Computed values

NaInTe2 [No. 122]; r²SCAN+rVV10; calculated band gap 1.8 eV